First-principles data

| formula | space group | functional | magnetic moment per atom [μB per atom] |
|---|---|---|---|
| Al3OF7 | Cmcm, no. 63 | r²SCAN | 0.00 |